Calculated properties

Crystal & System & Functional & Remark & Result \\
\hline
neutral Ge atom interacting with a neutral Zr atom in vacuum & lowest electronic state found, relative to the separate atoms & scalar-relativistic PBE0 & not checked against measurements & pair interaction energy at an interatomic distance of 1.3 Å 41.36 eV; pair interaction energy at an interatomic distance of 1.4 Å 26.54 eV; pair interaction energy at an interatomic distance of 1.5 Å 16.76 eV; pair interaction energy at an interatomic distance of 1.6 Å 10.23 eV; pair interaction energy at an interatomic distance of 1.8 Å 2.356 eV; pair interaction energy at an interatomic distance of 2 Å -1.027 eV \\
a-Al2O3 (7.2 OH/nm²) & reaction [C2H3O2]* + Hf(NMe2)4 → NMe2* + [C2H3O2]Hf(NMe2)3* (Hf(NMe2)4 = tetrakis(dimethylamido)hafnium) at a full inhibitor layer of acetic acid (bound by AcOH + OH* → C2H3O2* + H2O; 5.4 per nm²), less one molecule per cell,, 1.11 nm² cell, gas at 10 Pa & transition-state theory on optB88-vdW//r²SCAN+rVV10 & not checked against measurements; in the adsorbed product the ligand only bridges to the surface; one patch of a glass that a learned potential made; the reference layer relaxed to a lower form; the slab has a lower form; with estimated vibrations & log10 of the backward rate constant (s⁻¹) at 250 °C -1.3 \\